Calculated properties

[r2SCAN+rVV10 with HSE06 band edges] Ca3GeO(110) (Imma) on top of CaF2(111) (Fm-3m), coincidence cell 3: valence band lineup (Ca3GeO measured from CaF2) = 7.77 eV, conduction band lineup (Ca3GeO measured from CaF2) = -1.11 eV
[r2SCAN+rVV10] ZrO2(001) (P42/nmc) on top of Si3Ge(110) (P-4m2) [diamond structure (100)]: W_sep = 0.880 J m⁻², d_min (film–substrate) = 1.72 Å, interface dipole potential = -0.491 eV
[r2SCAN+rVV10] bilayer CrCu2S4: interlayer normal stiffness = 63.4 GPa/nm, interlayer sliding stiffness = 25.4 GPa/nm, vdW gap between facing atomic planes = 2.43 Å
[r2SCAN+rVV10] GeTe(110) (Fm-3m) on top of ScPO4(100) (I41/amd): W_sep = 0.543 J m⁻², d_min (film–substrate) = 2.26 Å, interface dipole potential = -0.0917 eV
[r2SCAN+rVV10 with HSE06 band edges] ZrN(100) (Fm-3m) deposited on Ca2SnO4(101) (Pbam) (remark: this method failed a lab check: a barrier's change between two metals on one substrate): electron injection barrier = 0.909 eV, hole injection barrier = 3.57 eV
[r2SCAN+rVV10] WC(11-20) (P-6m2) on top of Ba2OTe(001) (P4/nmm) (remark: this method failed a lab check: work of separation): W_sep = 1.47 J m⁻²
[r2SCAN+rVV10] Si(111) (Fd-3m) on top of Si2N2O(010) (Cmc21): W_sep = 2.44 J m⁻², d_min (film–substrate) = 1.77 Å, interface dipole potential = -0.267 eV
[r2SCAN+rVV10] Fm-3m Na2O(110) on F-43m ZnS(110): W_sep = 1.51 J m⁻², d_min (film–substrate) = 1.99 Å, interface dipole potential = -3.30 eV
[r2SCAN+rVV10] YSi2(10-11) (P6/mmm) on top of SeO2(100) (P42/mbc) (remark: this method failed a lab check: work of separation): W_sep = 0.659 J m⁻²
[r2SCAN+rVV10 with HSE06 band edges] GaAs(100) (F-43m) on top of SrSnO3(010) (Pnma), coincidence cell 2: valence band lineup (GaAs measured from SrSnO3) = 1.86 eV, conduction band lineup (GaAs measured from SrSnO3) = -0.409 eV
[r2SCAN+rVV10 with HSE06 band edges] P6/mmm NbB2(0001) on Cmcm CaSO4(001) (remark: this method failed a lab check: a barrier's change between two metals on one substrate): electron injection barrier = 3.10 eV, hole injection barrier = 5.12 eV
[r2SCAN+rVV10 with HSE06 band edges] BP(111)A (F-43m) on top of Li2O(111) (Fm-3m), coincidence cell 2: valence band lineup (BP measured from Li2O) = 4.20 eV, conduction band lineup (BP measured from Li2O) = -0.519 eV
[HSE06+SOC] InAsP (P fraction 0.625)/ZnCdSe (Zn fraction 0.3125) interface, strained to InP (110) (remark: this method failed a lab check: barrier for electrons): conduction band lineup (Zn0.3125Cd0.6875Se measured from InAs0.375P0.625) = -0.0191 eV
[r2SCAN+rVV10 with HSE06 band edges] SmSI(0001) (R-3m) on top of InGaAs2(100) (P-4m2) [zincblende (110)] (remark: 4f levels left out): valence band lineup (SmSI measured from InGaAs2) = -2.08 eV, conduction band lineup (SmSI measured from InGaAs2) = 0.534 eV
[r2SCAN+rVV10] ZrSe3(101) (P21/m) on top of Si3N4(10-10) (P31c), coincidence cell 2: W_sep = 0.768 J m⁻², d_min (film–substrate) = 2.13 Å, interface dipole potential = -0.193 eV
[r2SCAN+rVV10] Ti2AlN(0001) (P63/mmc) on top of MnS(100) (Fm-3m): d_min (film–substrate) = 2.47 Å, interface dipole potential = 1.64 eV
[r2SCAN+rVV10 with HSE06 band edges] PbF2(111) (Fm-3m) on top of Si(111) (Fd-3m): valence band lineup (PbF2 measured from Si) = -2.96 eV, conduction band lineup (PbF2 measured from Si) = 1.35 eV
[r2SCAN+rVV10] Sb(0001) on ThO2(110) (fluorite structure) (remark: this method failed a lab check: a work of adhesion's change between two substrates): W_sep = 0.410 J m⁻², work of adhesion (capped at twice the metal surface energy) = 0.406 J m⁻², equilibrium contact angle = 69.4 °
[r2SCAN+rVV10 with HSE06 band edges] BaSnO3(100) (Pm-3m) on top of AcOBr(001) (P4/nmm): valence band lineup (BaSnO3 measured from AcOBr) = 1.55 eV, conduction band lineup (BaSnO3 measured from AcOBr) = -1.05 eV
[r2SCAN+rVV10 with HSE06 band edges] Sr4P2O(001) (I4/mmm) on top of AlF3(01-12) (R-3c): valence band lineup (Sr4P2O measured from AlF3) = 8.83 eV, conduction band lineup (Sr4P2O measured from AlF3) = -0.00705 eV
[r2SCAN+rVV10] SrSn(001) (Cmcm) on top of CaWO4(101) (I41/a) (remark: this method failed a lab check: work of separation): W_sep = 1.10 J m⁻²
[r2SCAN+rVV10] Ir(111) (Fm-3m) on top of ScAlO3(100) (Pnma): d_min (film–substrate) = 2.09 Å, interface dipole potential = 1.37 eV
[r2SCAN+rVV10] Fm-3m LiI(100) on F-43m ZnTe(100): W_sep = 0.451 J m⁻², d_min (film–substrate) = 2.88 Å, interface dipole potential = -0.750 eV
[r2SCAN with HSE06 band edges] Sn deposited on AlGaSb2(110) (remark: this method failed a lab check: a barrier's change between two contacts on one III–V crystal; this method failed a lab check: a barrier's change between two nitrides or other such compounds on Si or Ge): electron injection barrier = 0.458 eV, hole injection barrier = 0.390 eV